Relaxed structures from a DFT study of CH3C(CH2)CH3 adsorbed on Al-terminated Ni2Al3(10-11)

They can include metastable forms and reference structures, such as a clean host or a free molecule. Learned potentials proposed many of the starting structures, and made any amorphous part.

A slab (Al60C4H8Ni30), relaxed in rev-vdW-DF2 with the first 50 atoms held:
102
Lattice="11.7163 0 0 -5.5533 10.3166 0 0 0 25" pbc="T T F"
Al 5.361 1.13 6
Al 1.908 3.193 6
Al -1.546 5.256 6
Al 6.716 7.32 6
Al 3.262 9.383 6
Al 2.685 0.572 6.107
Al 8.154 1.882 6.054
Al -0.769 2.635 6.107
Al 4.7 3.946 6.054
Al 7.493 4.698 6.107
Al 1.246 6.009 6.054
Al 4.039 6.762 6.107
Al -2.208 8.072 6.054
Al 0.585 8.825 6.107
Al 6.055 10.136 6.054
Ni 9.837 0.777 7.418
Ni 6.383 2.841 7.418
Ni 2.929 4.904 7.418
Ni -0.524 6.967 7.418
Ni -3.978 9.031 7.418
Ni 7.162 0.221 7.528
Ni 3.708 2.284 7.528
Ni 0.254 4.348 7.528
Ni -3.2 6.411 7.528
Ni 5.063 8.474 7.528
Al 2.598 0.427 8.839
Al -0.856 2.49 8.839
Al 7.407 4.553 8.839
Al 3.953 6.617 8.839
Al 0.499 8.68 8.839
Al 5.391 1.179 8.892
Al 8.184 1.932 8.946
Al 1.937 3.243 8.892
Al 4.73 3.995 8.946
Al -1.517 5.306 8.892
Al 1.276 6.059 8.946
Al 6.746 7.369 8.892
Al -2.178 8.122 8.946
Al 3.292 9.433 8.892
Al 6.085 10.185 8.946
Ni 7.074 0.074 10.257
Ni 3.62 2.138 10.257
Ni 0.166 4.201 10.257
Ni -3.287 6.264 10.257
Ni 4.975 8.328 10.257
Ni 0.945 1.582 10.366
Ni 9.207 3.645 10.366
Ni 5.753 5.708 10.366
Ni 2.299 7.771 10.366
Ni -1.155 9.835 10.366
Al 8.126 1.802 11.638
Al 4.666 3.861 11.637
Al -2.267 8.007 11.643
Al 2.601 0.44 11.707
Al 1.982 3.284 11.73
Al 7.427 4.565 11.714
Al 1.19 5.923 11.651
Al 3.982 6.657 11.728
Al 0.505 8.697 11.699
Al 3.308 9.49 11.734
Al 5.987 10.033 11.711
Al 5.42 1.216 11.78
Al -0.824 2.557 11.783
Al -1.505 5.367 11.757
Al 6.782 7.408 11.762
Ni 9.921 0.834 13.236
Ni 0.823 1.419 13.179
Ni 2.976 4.987 13.24
Ni 5.644 5.517 13.2
Ni 2.197 7.58 13.188
Ni -1.263 9.646 13.219
Ni 6.446 2.924 13.284
Ni 9.101 3.445 13.25
Ni -0.479 7.077 13.261
Ni -3.963 9.139 13.298
Al 2.723 0.681 14.428
Al 7.998 1.522 14.373
Al 1.814 3.22 14.382
Al 4.506 3.648 14.4
Al 7.567 4.839 14.443
Al -1.483 5.2 14.436
Al 1.099 5.782 14.447
Al 6.586 7.39 14.443
Al -2.435 7.742 14.39
Al 0.694 8.939 14.428
Al 3.408 9.299 14.386
Al 5.35 1.116 14.491
Al 4.035 6.741 14.519
Al -0.838 2.54 14.739
Al 6.027 10.087 14.788
C -0.125 0.505 16.678
C -0.747 1.923 16.715
H 8.909 1.14 16.756
H 0.933 0.543 17.001
H 1.132 2.946 17.22
C 9.551 1.871 17.288
H 9.05 2.854 17.263
H 5.528 10.14 17.384
C 0.089 2.873 17.579
H -0.325 3.896 17.593
H 9.569 1.534 18.345
H 0.132 2.508 18.624

A slab (Al60C4H8Ni30), relaxed in rev-vdW-DF2 with the first 50 atoms held:
102
Lattice="11.7163 0 0 -5.5533 10.3166 0 0 0 25" pbc="T T F"
Al 5.361 1.13 6
Al 1.908 3.193 6
Al -1.546 5.256 6
Al 6.716 7.32 6
Al 3.262 9.383 6
Al 2.685 0.572 6.107
Al 8.154 1.882 6.054
Al -0.769 2.635 6.107
Al 4.7 3.946 6.054
Al 7.493 4.698 6.107
Al 1.246 6.009 6.054
Al 4.039 6.762 6.107
Al -2.208 8.072 6.054
Al 0.585 8.825 6.107
Al 6.055 10.136 6.054
Ni 9.837 0.777 7.418
Ni 6.383 2.841 7.418
Ni 2.929 4.904 7.418
Ni -0.524 6.967 7.418
Ni -3.978 9.031 7.418
Ni 7.162 0.221 7.528
Ni 3.708 2.284 7.528
Ni 0.254 4.348 7.528
Ni -3.2 6.411 7.528
Ni 5.063 8.474 7.528
Al 2.598 0.427 8.839
Al -0.856 2.49 8.839
Al 7.407 4.553 8.839
Al 3.953 6.617 8.839
Al 0.499 8.68 8.839
Al 5.391 1.179 8.892
Al 8.184 1.932 8.946
Al 1.937 3.243 8.892
Al 4.73 3.995 8.946
Al -1.517 5.306 8.892
Al 1.276 6.059 8.946
Al 6.746 7.369 8.892
Al -2.178 8.122 8.946
Al 3.292 9.433 8.892
Al 6.085 10.185 8.946
Ni 7.074 0.074 10.257
Ni 3.62 2.138 10.257
Ni 0.166 4.201 10.257
Ni -3.287 6.264 10.257
Ni 4.975 8.328 10.257
Ni 0.945 1.582 10.366
Ni 9.207 3.645 10.366
Ni 5.753 5.708 10.366
Ni 2.299 7.771 10.366
Ni -1.155 9.835 10.366
Al 8.093 1.801 11.644
Al 4.666 3.852 11.633
Al 1.187 5.931 11.623
Al -2.264 7.995 11.634
Al 6.013 10.049 11.636
Al -0.837 2.504 11.711
Al 1.955 3.303 11.737
Al 7.422 4.57 11.724
Al 3.969 6.64 11.692
Al 0.502 8.692 11.694
Al 2.626 0.488 11.776
Al -1.497 5.34 11.767
Al 6.764 7.406 11.762
Al 3.316 9.474 11.769
Al 5.409 1.197 11.854
Ni 0.834 1.369 13.227
Ni 9.114 3.455 13.192
Ni 2.981 5.016 13.204
Ni 5.641 5.522 13.196
Ni -0.474 7.024 13.247
Ni 2.185 7.58 13.176
Ni -3.938 9.09 13.247
Ni -1.276 9.669 13.203
Ni 9.883 0.858 13.255
Ni 6.428 2.909 13.296
Al 7.999 1.619 14.418
Al 1.972 3.131 14.403
Al 4.516 3.676 14.377
Al 1.078 5.681 14.384
Al 4.079 6.845 14.44
Al -2.349 7.805 14.398
Al 0.604 8.868 14.411
Al 5.863 9.826 14.4
Al -0.7 2.699 14.463
Al 7.517 4.719 14.486
Al -1.572 5.232 14.473
Al 6.727 7.275 14.456
Al 3.207 9.377 14.472
Al 2.623 0.471 14.681
Al 5.357 1.094 14.721
C 4.621 1.083 16.634
H -1.593 8.727 16.594
C 3.196 0.477 16.659
H 4.599 2.132 16.978
H 2.179 2.334 17.233
H -3.287 8.863 17.177
C -2.3 9.356 17.178
H 5.303 0.543 17.318
H 1.222 0.867 17.548
C 2.247 1.28 17.552
H -1.914 9.328 18.217
H 2.602 1.28 18.602
